Computed values

| Compound | Symmetry | Case | Functional | Remark | Result | experimental value |
|---|---|---|---|---|---|---|
| MgPt₂In | Pmm2 | - | GGA-PBEsol | without LO-TO splitting | highest zone-center phonon 256 cm⁻¹ | - |
| BaCaTe₂ | P4/mmm | - | PET-OMAD-S+D3(BJ) (machine-learned potential) | - | formation energy -1.64 eV per atom | - |
| Mg3Zn2O5 | C2/m | - | PET-OMat-S (machine-learned potential) | - | lowest optical phonon at the zone centre (negative if imaginary) 128.5 cm⁻¹; mean lattice thermal conductivity at 300 K 7.333 W/(m K); mean lattice thermal conductivity at 300 K with a single isotope of each element 7.443 W/(m K) | - |
| YLaAl₂Si₂ | P-3m1 | at the lattice parameters of CaLaAl₂Si₂ | r²SCAN | - | resistivity from phonons at 300 K (in the basal plane) 24.91 μΩ cm; resistivity from phonons at 300 K (along c) 41.62 μΩ cm; electron-phonon coupling constant λ 0.231; electrons' mean free path at 300 K 11.35 nm | - |
| KCdSbI5Br | P1 | - | r²SCAN | - | elastic Debye temperature 101.8 K | - |
| Ag₂LiGaF₆ | Fm-3m | - | DD-r²SCANH | - | theoretical smallest direct gap 7.150 eV | - |
| GeO2 | Pa-3 | - | BEEF-vdW | - | formation energy -1.40 eV per atom | GeO2 (hexagonal, P3121): formation enthalpy = -551 kJ/mol (298 K) |
| Au₂Cu₃In | P-6m2 | - | SevenNet-l3i5 (machine-learned potential) | - | formation energy 0.10 eV per atom | - |
| CsRbGa₂S₄ | C2 | - | r²SCAN+SOC | - | volume 30.4 Å³ per atom | - |
| NbPdGe | I4mm | - | GGA-PBEsol | - | formation energy -0.32 eV per atom | - |
| In₃NSb₂ | I-4m2 | - | HSEsol | - | density of states within about 0.2 eV of the Fermi level 0.118 states/eV per atom | - |
| Sn₂PbSSeTe | I4mm | - | LDA | - | theoretical band gap 0.00 eV | - |